First-principles data

Bi2GaO5 (space group No. 15), (20-1) surface, O-terminated, with O and Bi beneath by r²SCAN => surface energy γ 0.56 J/m^2
C6H7BrO3 (space group No. 19), point defect Cl_O, Wyckoff site 4a, x = 0.18, y = 0.53, z = 0.74 by r2SCAN+rVV10 with HSE06 band edges => unpaired electron number in the q = +1 state 0.00, unpaired electron number in the q = 0 state 1, unpaired electron number in the q = -1 state 0.00